Task: estimate the r2SCAN on HSE06 geometries result for Mn incorporated on the Ga sublattice in monoclinic indium gallium zinc oxide (P2/m, monoclinic) (Ga and Zn ordered in rows, charge +2, spin 1, about Cs symmetry, nucleus: In with 6 O at 2.13 to 2.28 Å, 3.61 Å from the atom with the most spin, mean of 2 alike) (remark: the isotropic part lacks core polarization).
Answer: isotropic hyperfine coupling constant a_iso for ¹¹⁵In 7.00 MHz and b(¹¹⁵In) (A∥ = a + 2b) 1.42 MHz

Q: What does PBEsol on HSE06 geometries give for Co on In's site in bixbyite In2O3 (Ia-3) (charge 0, spin 2, on the In site with 6 O at a mean 2.18 Å, about S6 symmetry, nucleus: In with 6 O at 2.17 to 2.19 Å, 5.07 Å from the atom with the most spin, mean of 6 alike) (remark: the isotropic part lacks core polarization)?
A: The isotropic hyperfine coupling constant a_iso for ¹¹⁵In is -1.84 MHz and the b(¹¹⁵In) (A∥ = a + 2b) is 0.10 MHz.